Computed values

We ran MACE-MPA-0 (machine-learned potential) on orthorhombic Sn4SiGe5 (space group #44) (-3% biaxial strain in the (010) plane, other dimensions held) and found that its strain energy per atom is 20.38 meV per atom and its average in-plane stress (tensile positive) is -4.382 GPa. We ran GGA-PBEsol on rhombohedral In2Al3As3P2 (space group #160) (+1% biaxial strain in the (0001) plane, other dimensions held) and found that its strain energy per atom is 2.492 meV per atom and its average in-plane stress (tensile positive) is 1.641 GPa. When orthorhombic SrCa2SSe2 (space group #71) (-3.6% biaxial strain in the (001) plane, other dimensions held) is calculated with PET-MAD-S 1.6 (machine-learned potential), the strain energy per atom is 28.48 meV per atom and the average in-plane stress (tensile positive) is -5.130 GPa. When trigonal Cu2Al3 (space group #164) (+2% uniaxial strain along [11-20]) is calculated with EAM (force field), the strain energy per atom is 4.767 meV per atom and the tension-positive uniaxial stress is 5.700 GPa. When BeZn4S5 (space group I-4m2) (+2.4% biaxial strain in the (001) plane) is calculated with BEEF-vdW, the strain energy per atom is 6.150 meV per atom and the average in-plane stress (tensile positive) is 2.199 GPa. When orthorhombic Cs2Cu2Cl2IBr (space group #38) (+4.5% uniaxial strain along [001]) is calculated with r²SCAN, the strain energy per atom is 2.902 meV per atom and the tension-positive uniaxial stress is 0.650 GPa. When tetragonal LuSc3S4F4 (space group #107) (+2.25% biaxial strain in the (110) plane, other dimensions held) is calculated with r²SCAN+SOC, the strain energy per atom is 11.56 meV per atom and the average in-plane stress (tensile positive) is 5.421 GPa. We ran r²SCAN+SOC on trigonal Si7Ge9 (space group #156) (+1.6% uniaxial strain along [0001]) and found that its strain energy per atom is 3.262 meV per atom and its tension-positive uniaxial stress is 3.008 GPa.